First-principles data

We ran HISS on cubic CrIn<sub>4</sub> (space group Im-3m) (remark: without LO-TO splitting) and found that its highest Γ-point phonon frequency is 279 1/cm.